Simulation summary

r2SCAN+D3(BJ) run on orthorhombic Nb2WMoSe8 (Pmm2), uniaxial [001] strain of -1.5% finished: strain energy = 2.583 meV per atom, longitudinal stress in uniaxial tension (+) or compression (−) = -2.454 GPa
rigid-ion Morse (force field) run on rock-salt ZnO (Fm-3m), +0.5% biaxial strain in the (001) plane finished: strain energy = 0.488 meV per atom, average of the two in-plane principal stresses (tension taken as positive) = 1.705 GPa
MACE-MPA-0 (machine-learned potential) run on monoclinic Co3NiCu2 (Cm), uniaxial [010] strain of +1% finished: strain energy = 0.803 meV per atom, longitudinal stress in uniaxial tension (+) or compression (−) = 2.241 GPa
SevenNet-0 (machine-learned potential) run on orthorhombic iridium(III) selenide (Pbcn), biaxially strained by +3% in the (001) plane, cell otherwise fixed finished: strain energy = 32.67 meV per atom, average of the two in-plane principal stresses (tension taken as positive) = 8.713 GPa
PBE run on monoclinic HfGeSiN4 (Cm), (001) plane strained biaxially by +2.4% finished: strain energy = 14.14 meV per atom, average of the two in-plane principal stresses (tension taken as positive) = 7.980 GPa
PET-OMat-S (machine-learned potential) run on Al2Ga2SiO8 (C2/m), +1.6% uniaxial strain along [100] finished: strain energy = 1.242 meV per atom, longitudinal stress in uniaxial tension (+) or compression (−) = 2.422 GPa
PBE+D3(BJ) run on brucite MgH2O2, [0001], [1-100] shear strain component = +4.5% finished: strain energy = 1.422 meV per atom, τ_shear = 1.246 GPa
PBE run on lead(II) oxide, 2D sheet, +0.5% uniaxial strain along the shortest lattice vector finished: strain energy = -0.007 meV per atom, 2D uniaxial stress σ (positive in tension) = -0.001 N/m
PET-OMAD-S+D3(BJ) (machine-learned potential) run on trigonal MgCdPI (P3m1), biaxially strained by +1% in the (0001) plane, cell otherwise fixed finished: strain energy = 2.032 meV per atom, average of the two in-plane principal stresses (tension taken as positive) = 1.103 GPa
SCAN run on tungsten ditelluride, 2D sheet, +3% equibiaxial in-plane strain finished: strain energy = 21.07 meV per atom, avg. in-plane σ2D (tension > 0) = 3.034 N/m
Tersoff (force field) run on monoclinic GeSi3 (C2/m), +1.5% axial strain along [100] at fixed cross-section finished: strain energy = 2.607 meV per atom, longitudinal stress in uniaxial tension (+) or compression (−) = 2.660 GPa
PBE run on tetragonal LaAgTi2O6 (P4/mmm), (001) plane strained biaxially by +1.2% finished: strain energy = 3.051 meV per atom, average of the two in-plane principal stresses (tension taken as positive) = 3.355 GPa
PBE run on rhombohedral barium titanate (R3m), (0001) plane strained biaxially by +3% (remark: doubtful) finished: strain energy = 18.06 meV per atom
PET-OMat-S (machine-learned potential) run on orthorhombic MgZn2Se3 (Imm2), +4.5% axial strain along [001] at fixed cross-section finished: strain energy = 10.83 meV per atom, longitudinal stress in uniaxial tension (+) or compression (−) = 3.067 GPa
PET-MAD-S 1.6+D3(BJ) (machine-learned potential) run on rhombohedral BiSbSTe2 (R3m), (0001) plane strained biaxially by -2% finished: strain energy = 5.801 meV per atom, average of the two in-plane principal stresses (tension taken as positive) = -1.564 GPa
PBEsol run on Mg3CdF8 (Cmmm), +4.5% uniaxial strain along [100], other dimensions held finished: strain energy = 12.44 meV per atom, longitudinal stress in uniaxial tension (+) or compression (−) = 7.036 GPa
PBEsol run on tetragonal HfTiZr2O8 (I-42m), (001) plane strained biaxially by +2.25% finished: strain energy = 16.78 meV per atom, average of the two in-plane principal stresses (tension taken as positive) = 10.68 GPa
PBEsol run on hexagonal silica (P6222), uniaxial [1-100] strain of -1.2% finished: strain energy = 0.853 meV per atom, longitudinal stress in uniaxial tension (+) or compression (−) = -1.444 GPa
LDA run on orthorhombic Hf3SnO8 (Amm2), (001) plane strained biaxially by +2.4% finished: strain energy = 21.59 meV per atom, average of the two in-plane principal stresses (tension taken as positive) = 13.38 GPa
PET-OMat-S (machine-learned potential) run on orthorhombic WMoN2 (Pmma), (010) plane strained biaxially by +2.4% finished: strain energy = 25.27 meV per atom, average of the two in-plane principal stresses (tension taken as positive) = 16.07 GPa
PBEsol run on HfSnS2Se2, 2D sheet, uniaxial strain εyy = -3%, y in-plane and ⊥ shortest lattice vector finished: strain energy = 6.184 meV per atom, 2D uniaxial stress σ (positive in tension) = -1.411 N/m
PET-OMat-S (machine-learned potential) run on rhombohedral Cd5Sn (R32), (0001) plane strained biaxially by +2% finished: strain energy = 2.421 meV per atom, average of the two in-plane principal stresses (tension taken as positive) = 0.654 GPa
PBEsol run on monoclinic Cs2LiGaH4F2 (C2/m), uniaxial [001] strain of -2% finished: strain energy = 1.233 meV per atom, longitudinal stress in uniaxial tension (+) or compression (−) = -1.286 GPa
rigid-ion Morse (force field) run on orthorhombic SnGeO4 (Pnc2), biaxially strained by +3% in the (001) plane, cell otherwise fixed finished: strain energy = 31.78 meV per atom, average of the two in-plane principal stresses (tension taken as positive) = 14.91 GPa
optB88-vdW run on trigonal Cd6S5Se (P3m1), biaxially strained by +1.6% in the (10-10) plane, cell otherwise fixed finished: strain energy = 4.849 meV per atom, average of the two in-plane principal stresses (tension taken as positive) = 1.767 GPa
MACE-MPA-0 (machine-learned potential) run on tetragonal RuIrO4 (P-421m), (110) plane strained biaxially by -3% finished: strain energy = 35.22 meV per atom, average of the two in-plane principal stresses (tension taken as positive) = -18.06 GPa
PET-OMAD-S (machine-learned potential) run on tausonite (strontium titanate), uniaxial [111] strain of -0.8% finished: strain energy = 0.648 meV per atom, longitudinal stress in uniaxial tension (+) or compression (−) = -2.216 GPa
PET-OMAD-S (machine-learned potential) run on trigonal InAlPAs (P3m1), biaxially strained by -2.4% in the (0001) plane, cell otherwise fixed finished: strain energy = 14.54 meV per atom, average of the two in-plane principal stresses (tension taken as positive) = -4.212 GPa
LDA run on AuTeI (P21/c), +3% biaxial strain in the (010) plane (remark: doubtful: it includes the strain energy of another functional's geometry) finished: strain energy = 11.09 meV per atom
MACE-MPA-0 (machine-learned potential) run on Cd2HgTe3 (P3m1), +0.75% shear strain between [1-100] and [11-20] finished: strain energy = 0.097 meV per atom, τ_shear = 0.112 GPa
PET-OMat-S (machine-learned potential) run on orthorhombic Li2FeO3 (Cmc21), biaxially strained by +2% in the (100) plane, cell otherwise fixed finished: strain energy = 4.572 meV per atom, average of the two in-plane principal stresses (tension taken as positive) = 3.112 GPa
MACE-MPA-0 (machine-learned potential) run on tetragonal FeIr2Ni4Ge (P4/mmm), (100) plane strained biaxially by -0.5% finished: strain energy = 0.729 meV per atom, average of the two in-plane principal stresses (tension taken as positive) = -1.899 GPa